Simulation summary

When a Zn atom (bonded to 4 O at 1.88 to 2.36 Å) in non-crystalline InGaZnO₄ formed by cooling at 3 kelvin per picosecond (defect-free, quenched sample 3) is calculated with r²SCAN with semicore states (remark: such values missed their lab check; a learned potential made the glass), the quadrupole coupling C_Q of ⁶⁷Zn is 40.7 MHz.